First-principles data

SCAN predicts that MgS3SeZn3 (Amm2, orthorhombic) (-3% (001) biaxial strain) has a calculated band-gap energy of 2.40 eV.
LDA (VWN) predicts that S3Sn2Te3Zr (P3m1, trigonal) has a density of states N(E) averaged over approximately E_F ± 0.2 eV of 0.288 states/eV per atom.
GAM gives AlCu4 (Cmmm, orthorhombic) a cell volume per atom of 14.8 A^3/atom.
OFR2 predicts that La2NiSn (R3m, rhombohedral) has a formation energy of -0.46 eV atom⁻¹.
r2SCAN+D3(BJ)-ATM gives CaO3Ta (P4/mbm, tetragonal) a formation energy of -3.10 eV atom⁻¹.
LDA gives Al4AsSb3 (R3m, rhombohedral) (remark: without LO-TO splitting) a top zone-centre optical mode of 362 cm⁻¹.
optPBE-vdW gives ZrSe5 (Cmcm) a bulk modulus B_0 of 25 GPa.
r2SCAN+SOC gives B2 CoTi (Pm-3m, cubic) ([001]–[110] shear strain: +6.75%) a density of states N(E) averaged over approximately E_F ± 0.2 eV of 0.622 states/eV per atom, a largest atomic spin magnetic moment of 1.351 μ_B and a maximum on-site orbital magnetic moment (absolute value) of 0.038 μ_B.
LDA predicts that GaInK2O4 (P2/m, monoclinic) (remark: doubtful) has a hole eff. mass (directional harmonic avg.) of 1.325 mₑ.
r2SCAN predicts that In2Al3As4Sb (Cm) has a hole eff. mass (directional harmonic avg.) of 0.184 mₑ.
PBEsol predicts that caesium nitrite (Amm2, orthorhombic) has a Debye temperature (elastic) of 164.4 K.
WC gives zirconium orthogermanate (Cmmm, orthorhombic) a hole eff. mass (directional harmonic avg.) of 1.709 mₑ.
r2SCAN+rVV10 gives CuGePS (R3m, rhombohedral) (remark: doubtful: it includes the strain energy of another functional's geometry) a formation energy of -0.32 eV atom⁻¹.
r2SCAN+D3(BJ) predicts that Ca3In2O6 (I4/mmm, tetragonal) has a calculated band-gap energy of 1.58 eV.
r2SCAN gives Mo3TaTi2 (Cmm2, orthorhombic) an electron-phonon coupling constant λ of 1.040 and an electron MFP at 300 K of 2.926 nm.
PBEsol gives CPb8Si7 (R3m, rhombohedral) a formation energy of 0.62 eV atom⁻¹.
HSE06 predicts that AgNaS (Cmme, orthorhombic) has a calculated min. direct gap of 3.526 eV.
GW (G0W0 from PBEsol) gives AlGa2InSb4 (I-4, tetragonal) a calculated band-gap energy of 0.84 eV.
r2SCAN+D3(BJ) gives AgCuZn4 (P4/mmm) a density of states N(E) averaged over approximately E_F ± 0.2 eV of 0.315 states/eV per atom.
PET-OMat-S (machine-learned potential) gives KNa3S2 (P-4m2, tetragonal) a G_H of 10.01 GPa, a polycrystalline Young's modulus (Hill) of 26.41 GPa, an elastic stiffness constant C11 of 40.80 GPa, an elastic stiffness constant C12 of 18.69 GPa, an elastic stiffness constant C13 of 13.67 GPa and an elastic stiffness constant C33 of 45.73 GPa.
LDA+U predicts that Hg3Te4Zn (Amm2, orthorhombic) (under 2 GPa pressure) has a cell volume per atom of 30.6 A^3/atom.
PBEsol predicts that HgPbS (P3m1, trigonal) has a crystal density of 9.111 g/cc, an avg. NN distance r_NN of 2.864 Å, a lattice parameter a of 4.171 Å, a c lattice constant of 5.320 Å and a mean Pb-site bond distance (CN = 6) of 3.000 Å.
revM11 predicts that CaHfNa2Te4 (P2/m, monoclinic) has a calculated min. direct gap of 5.282 eV.
PBEsol gives Ga4ScTa2 (I4/mmm, tetragonal) a formation energy of -0.41 eV atom⁻¹.